First-principles data

According to GGA-PBE, a sheet of SbNbC2 (+2.4% uniaxial strain in its plane, at right angles to a shortest lattice vector, other dimensions held) (remark: doubtful) has an ionization energy of 5.80 eV.
At the r²SCAN level, an ultrathin sheet of ordered In0.5Ga0.5Se (remark: doubtful) shows an ionization energy of 6.28 eV.
At the GGA-PBEsol level, a sheet of Sn3Se4S2 (-2% uniaxial strain in its plane, at right angles to a shortest lattice vector) shows an ionization energy of 6.05 eV.
At the PBE0@PBE level, a sheet of Mo3Se5Te (remark: doubtful) shows an ionization energy of 5.55 eV.
According to GGA-PBEsol, an ultrathin sheet of hafnium disulfide has an ionization energy of 6.31 eV.
According to GGA-PBEsol, an ultrathin sheet of ordered GaSe0.5S0.5 (remark: doubtful) has an ionization energy of 6.21 eV.
According to DFT-LDA, a sheet of ZrS2 (+2.4% uniaxial strain in its plane, at right angles to a shortest lattice vector) has an ionization energy of 6.37 eV.
According to revTPSS, an ultrathin sheet of ordered GeS0.5Se0.5 (isotropic in-plane strain of +1.2%) has an ionization energy of 4.93 eV.
At the PW91 level, an ultrathin sheet of lead sulfate shows an ionization energy of 6.81 eV.
According to GGA-PBE, an ultrathin sheet of GeSSe (remark: doubtful) has an ionization energy of 6.04 eV.
At the WC level, a sheet of ZrSnS4 (+1% biaxial strain in its plane) shows an ionization energy of 6.59 eV.
At the PBE+rVV10L level, an ultrathin sheet of CdGeI6 (isotropic in-plane strain of -0.8%) shows an ionization energy of 5.99 eV.
At the HSE level, a sheet of GeSb2SeTe3 (remark: doubtful: the k-points may have missed a band edge, or a crossing of bands) shows an ionization energy of 5.13 eV.
According to HSE06@PBE, a sheet of W3MoS8 (-1% uniaxial strain in its plane, at right angles to a shortest lattice vector) has an ionization energy of 5.90 eV.
According to GGA-PBE, an ultrathin sheet of bismuth sulfide has an ionization energy of 6.44 eV.
At the DFT-LDA level, an ultrathin sheet of ordered BiSbTe1.5Se1.5 (isotropic in-plane strain of +1.6%) shows an ionization energy of 5.48 eV.
According to r2SCAN+rVV10, an ultrathin sheet of germanium selenide (isotropic in-plane strain of +1.5%) has an ionization energy of 4.59 eV.
At the HSE level, a sheet of MoTe2 shows an ionization energy of 5.23 eV.
According to rev-vdW-DF2, an ultrathin sheet of PtSnSe4 (isotropic in-plane strain of -1.2%) has an ionization energy of 5.52 eV.
According to GGA-PBE, a sheet of VSe2 has an ionization energy of 5.55 eV.
According to HSE06@PBE, an ultrathin sheet of ordered W0.5Mo0.5S2 (isotropic in-plane strain of -0.75%) has an ionization energy of 5.98 eV.
At the GGA-PBE level, an ultrathin sheet of gallium telluride shows an ionization energy of 5.31 eV.
At the optB86b-vdW level, an ultrathin sheet of chromium oxybromide (isotropic in-plane strain of +1.5%) shows an ionization energy of 5.44 eV.
According to PBE0@PBE, an ultrathin sheet of AuHO2 (remark: doubtful) has an ionization energy of 8.01 eV.